- YLiAu4 in R3m: r²SCAN resistivity from phonons at 300 K (in the basal plane) 69.76 μΩ cm, resistivity from phonons at 300 K (along c) 150.5 μΩ cm, electron-phonon coupling constant λ 0.971, electrons' mean free path at 300 K 2.547 nm
- trigonal BaSi2 in #164, +1.5% biaxial strain in the (0001) plane, other dimensions held: r²SCAN resistivity from phonons at 300 K (in the basal plane) 30.51 μΩ cm, resistivity from phonons at 300 K (along c) 56.76 μΩ cm, electron-phonon coupling constant λ 0.358, electrons' mean free path at 300 K 8.650 nm
- trigonal Pt3Pd2Cu in #164: r²SCAN resistivity from phonons at 300 K (in the basal plane) 9.538 μΩ cm, resistivity from phonons at 300 K (along c) 16.23 μΩ cm, electron-phonon coupling constant λ 0.380, electrons' mean free path at 300 K 7.250 nm
- BaMg2AgGe in I4mm: r²SCAN resistivity from phonons at 300 K (in the basal plane) 23.94 μΩ cm, resistivity from phonons at 300 K (along c) 21.31 μΩ cm, electron-phonon coupling constant λ 0.300, electrons' mean free path at 300 K 8.879 nm
- tetragonal WGeSi in #123: r²SCAN resistivity from phonons at 300 K (in the basal plane) 20.24 μΩ cm, resistivity from phonons at 300 K (along c) 12.48 μΩ cm, electron-phonon coupling constant λ 0.112, electrons' mean free path at 300 K 30.63 nm
- rhombohedral HfZrCSe in #160, on the lattice of HfZrCS: r²SCAN (remark: doubtful) resistivity from phonons at 300 K (in the basal plane) 23.52 μΩ cm, resistivity from phonons at 300 K (along c) 52.10 μΩ cm, electron-phonon coupling constant λ 0.074, electrons' mean free path at 300 K 36.47 nm
- tetragonal TaCuGe in #129: r²SCAN resistivity from phonons at 300 K (in the basal plane) 38.94 μΩ cm, resistivity from phonons at 300 K (along c) 28.32 μΩ cm, electron-phonon coupling constant λ 0.329, electrons' mean free path at 300 K 12.92 nm
- trigonal In2AlP3 in #164: GGA-PBEsol resistivity from phonons at 300 K (in the basal plane) 44.48 μΩ cm, resistivity from phonons at 300 K (along c) 41.66 μΩ cm, electron-phonon coupling constant λ 1.009, electrons' mean free path at 300 K 2.950 nm